First-principles data

fluorinated (-111) facet of m-HfO2 carrying 18.3 F per nm², recoil ejection of HfF from the surface, kick 25° from the outward normal at a random open azimuth to the group HfF as a whole, which has 3 Hf-O and 4 Hf-F bonds to the surface and whose Hf lies 1.78 Å below the highest atom, 1.31 nm² cell at 0 K by DFT-r2SCAN (remark: on a coarse k-mesh that may miss the band edges) => calculated band gap of the slab (before the kick) 5.45 eV
amorphous In-Zn mixed oxide with a molar In-to-Zn ratio of 5:1, In atom (bonded to 5 O; 3.27 Å from the defect) at interstitial H (charge -1; as H on metal; nearest metals In at 1.9 Å, In at 1.9 Å, In at 3.1 Å, In at 3.3 Å and Zn at 3.4 Å) by DFT-r2SCAN (remark: not checked against measurements; a learned potential made the glass; usually not the lowest form at this charge; without the cell's charged background, about 0.2 eV higher per unit of positive charge; with the core hole its sign may differ) => initial-state In 1s binding-energy shift (relative to its element's mean in the defect-free film) 0.11 eV, initial-state In 1s binding-energy shift (relative to the same atom without the defect) -0.01 eV
reaction Rh(cod)(Cp)* → Rh(cyclo[CCHCHCHCH])(cod)* + H* on Rh(111) precovered with 7.6 CO per nm², 1.57 nm² cell, cod: 1,5-cyclooctadiene by optB88-vdW//rev-vdW-DF2 (remark: the same calculation in rev-vdW-DF2 missed its lab check on clean surfaces' barriers) => activation barrier from the adsorbed reactant 0.92 eV, energy of the transition state less that on the clean surface, both relative to the gas -0.50 eV
Ge(100)-(2×1), with one H on each dimer atom, reaction Ge-H* + WF6 → Ge-F* + WHF5 (ligand's swap with surface hydrogen), 1.28 nm² cell by r²SCAN+rVV10 (remark: not checked against measurements) => adsorption energy before reaction (negative if bound) -0.35 eV, reaction energy (from the separated reactants to the separated products) 1.29 eV, reaction energy (from the separated reactants to the adsorbed products, before desorption) 0.41 eV, desorption energy of the gaseous product 0.88 eV
zinc-blende GaSb, Sn_Sb, charge -1, no free-carrier scattering, 1e20 defects/cm³ by r²SCAN + T-matrix and Boltzmann transport (remark: this method missed its lab check on dopants that give free carriers; the defect's scattering is probably a little low) => lattice thermal conductivity at 300 K (with only the defect's force-constant change) 32.5 W/(m K)
beta-Ga2O3, Ge_Ga-Ti_Ga pair, charge +1, spin 1/2, on the Ga site with 4 O at a mean 1.84 Å and the Ga site with 6 O at a mean 2.00 Å, about C1 symmetry, nucleus: Ga with 6 O at 1.93 to 2.07 Å, 3.05 Å from the atom with the most spin by DD-PBE0 on HSE06 geometries (remark: rough, as it's sensitive to the k-mesh; the isotropic part lacks core polarization) => isotropic ⁶⁹Ga hyperfine coupling a 119 MHz, axial ⁶⁹Ga hyperfine coupling b (A∥ = a + 2b) 1.43 MHz
a-InGaZnO (In:Ga:Zn = 2:1:3), O atom (bonded to 4 Zn at 1.93 to 2.06 Å), defect-free, quenched sample 5 by LAK on r²SCAN geometries (remark: such values missed their lab check; a learned potential made the glass) => quadrupole coupling C_Q of ¹⁷O 1.51 MHz
hydroxylated hexagonal La2O3(0001) surface with 10.0 OH/nm², reaction O-Zr(NMe2)3* + H2O → O-Zr(NMe2)2(OH)* + HNMe2 (co-reactant's ligand exchange; following O-H* + Zr(NMe2)4 → O-Zr(NMe2)3* + HNMe2; the grafted Zr is bonded to one O and two OH of the surface), 1.20 nm² cell by r²SCAN+rVV10 (remark: not checked against measurements) => adsorption energy before reaction (negative if bound) -0.93 eV, reaction energy (from the separated reactants to the separated products) -0.66 eV, reaction energy (from the separated reactants to the adsorbed products, before desorption) -0.88 eV, desorption energy of the gaseous product 0.22 eV
indium phosphide (InP) (F-43m, No. 216), periodically ordered alloy containing 1 Al_In per 8 In lattice sites, neutral In7AlP8 cell of symmetry F-43m by DFT-r2SCAN (remark: good to about 1 Å³) => volume change per Al atom (from the pure host) -11.7 Å³
HfF4 in amorphous form, reaction Hf* + 4 F* + 4 SiH4(g) → Hf vacancy + HfH4(g) + 4 SiH3F(g) at a top Hf atom (originally bonded to 6 F), 1.39 nm² cell by rev-vdW-DF2//r²SCAN+rVV10 (remark: r2SCAN+rVV10 missed its lab check on which materials etch; one site of one small amorphous model) => overall reaction energy per atom removed 7.24 eV
titanium silicide (TiSi2) (Cmcm, No. 63), scandium diffusion via vacancies, on Ti's site, paired with a vacancy of Ti, axes a < c < b by DFT-r2SCAN (remark: not checked against measurements) => solute-vacancy binding energy (positive if they attract) 0.03 eV
indium gallium zinc oxide (InGaZnO4), oxygen recoil atom, layered, Ga/Zn-ordered structure, axes b < a < c, bonded to 2 Ga and 2 Zn, 182-atom cell at 0 K, kicked along [0.73 1 0.09], 38° from pointing at a bonded neighbour, on a line that passes 0.5 Å from the O atom 3.2 Å ahead, one trajectory after a recoil of 15.7 eV by r²SCAN molecular dynamics => number of vacant Ga sites left 0.00, number of vacant In sites left 0.00, number of vacant O sites left 1, number of vacant Zn sites left 0.00, number of atoms left out of place (interstitial, shifted or on another element's site) 2, number of atoms that took a like atom's site 0.00